Relaxed structures from a DFT study of Ta substituting for Al at the Σ3 (111)[1-10] symmetric tilt grain boundary in CsCl-type IrAl

They can include metastable forms and reference structures, such as a clean host or a free molecule. Learned potentials proposed many of the starting structures, and made any amorphous part.

A slab (Al63Ir64Ta), relaxed in r2SCAN with the first 20 atoms held:
128
Lattice="8.4672 0 0 4.2336 7.3328 0 0 0 40.12" pbc="T T F"
Al 5.289 1.839 17.598
Al 9.523 1.839 17.598
Al 7.406 5.506 17.598
Al 11.639 5.506 17.598
Ir 3.172 3.061 18.259
Ir 7.406 3.061 18.259
Ir 5.289 6.728 18.259
Ir 9.523 6.728 18.259
Al 3.172 0.617 19.563
Al 7.406 0.617 19.563
Al 5.289 4.283 19.563
Al 9.523 4.283 19.563
Ir 3.172 3.061 20.841
Ir 7.406 3.061 20.841
Ir 5.289 6.728 20.841
Ir 9.523 6.728 20.841
Al 5.289 1.839 21.519
Al 9.523 1.839 21.519
Al 7.406 5.506 21.519
Al 11.639 5.506 21.519
Ta 3.172 3.053 5.499
Ir 7.406 0.613 6.461
Ir 3.172 0.732 6.458
Ir 5.183 4.22 6.455
Ir 9.629 4.22 6.455
Al 5.349 1.802 7.023
Al 9.463 1.802 7.023
Al 7.406 5.499 6.985
Al 11.639 5.569 7.021
Ir 7.406 3.099 8.005
Ir 5.325 6.703 8.005
Ir 9.487 6.703 8.005
Ir 3.172 3.057 8.094
Al 3.172 0.6 8.902
Al 7.406 0.614 8.854
Al 5.301 4.287 8.9
Al 9.511 4.287 8.9
Ir 1.073 1.847 9.746
Ir 5.271 1.847 9.746
Ir 3.172 5.482 9.745
Ir 7.406 5.503 9.751
Al 7.406 3.053 10.542
Al 5.285 6.728 10.542
Al 9.527 6.728 10.542
Al 3.172 3.058 10.65
Ir 7.406 0.614 11.448
Ir 3.172 0.607 11.482
Ir 5.296 4.285 11.482
Ir 9.516 4.285 11.482
Al 5.293 1.835 12.317
Al 9.518 1.835 12.317
Al 7.406 5.503 12.319
Al 11.639 5.508 12.317
Ir 3.172 3.059 13.19
Ir 7.406 3.055 13.169
Ir 5.285 6.728 13.169
Ir 9.527 6.728 13.169
Al 3.172 0.613 14.062
Al 7.406 0.616 14.054
Al 5.292 4.284 14.063
Al 9.52 4.284 14.063
Ir 5.29 1.838 14.889
Ir 9.522 1.838 14.889
Ir 7.406 5.505 14.887
Ir 11.639 5.505 14.889
Al 3.172 3.061 15.771
Al 7.406 3.059 15.762
Al 5.288 6.727 15.762
Al 9.524 6.727 15.762
Ir 3.172 0.616 16.581
Ir 7.406 0.618 16.578
Ir 5.29 4.284 16.581
Ir 9.521 4.284 16.581
Ir 3.172 0.617 22.524
Ir 7.406 0.617 22.523
Ir 5.289 4.283 22.524
Ir 9.523 4.283 22.524
Al 3.172 3.06 23.344
Al 7.406 3.06 23.338
Al 5.289 6.726 23.338
Al 9.523 6.726 23.338
Ir 5.29 1.838 24.216
Ir 9.522 1.838 24.216
Ir 7.406 5.504 24.218
Ir 11.639 5.505 24.216
Al 3.172 0.618 25.048
Al 7.406 0.615 25.049
Al 5.287 4.28 25.048
Al 9.525 4.28 25.048
Ir 3.172 3.058 25.936
Ir 7.406 3.06 25.926
Ir 5.291 6.724 25.926
Ir 9.521 6.724 25.926
Al 5.287 1.837 26.791
Al 9.525 1.837 26.791
Al 7.406 5.502 26.797
Al 11.639 5.5 26.79
Ir 3.172 0.619 27.635
Ir 7.406 0.613 27.634
Ir 5.284 4.277 27.636
Ir 9.528 4.277 27.636
Al 7.406 3.06 28.5
Al 5.292 6.722 28.5
Al 9.52 6.722 28.5
Al 3.172 3.057 28.572
Ir 5.297 1.83 29.352
Ir 9.515 1.83 29.352
Ir 7.406 5.502 29.365
Ir 11.639 5.511 29.352
Al 3.172 0.618 30.242
Al 5.285 4.277 30.242
Al 9.527 4.277 30.242
Al 7.406 0.613 30.274
Ir 7.406 3.034 31.007
Ir 5.27 6.735 31.01
Ir 9.542 6.735 31.01
Ir 3.172 3.057 31.101
Al 1.081 1.851 32.128
Al 5.263 1.851 32.128
Al 3.172 5.471 32.13
Al 7.406 5.503 32.135
Ir 3.172 0.564 32.697
Ir 5.334 4.306 32.696
Ir 9.478 4.306 32.696
Ir 7.406 0.613 32.791
Al 7.406 3.061 33.577
Al 5.293 6.719 33.579
Al 9.519 6.719 33.579
